DFT results

r2SCAN meta-GGA gives B_i at the Frank partial (vacancy type) in cubic silicon (Si) (Fd-3m) (Burgers vector 1/3⟨111⟩, line along ⟨110⟩, fault plane (111), core structure: 5/7 ring, with every atom fourfold, one defect per 15.4 Å of line) a nearest-neighbor distance of B in bulk, q = +1 of 2.02 Å and a net charge on the boron atom from Löwdin population analysis, for the bulk defect with total charge +1 of -0.68 e.
r2SCAN meta-GGA predicts that B substituting for N at an undissociated screw dislocation in cubic boron nitride (BN) (F-43m) (b = 1/2⟨110⟩, line direction ⟨110⟩, lowest-energy core structure found, one defect per 10.2 Å of line) has a nearest-neighbor distance of B in bulk, q = -1 of 1.59 Å, a net charge on the boron atom from Löwdin population analysis, for the bulk defect with total charge -1 of -0.39 e and a local magnetic moment of B in the bulk host, charge state -1 (Hirshfeld partitioning) of 0.28 Bohr magnetons.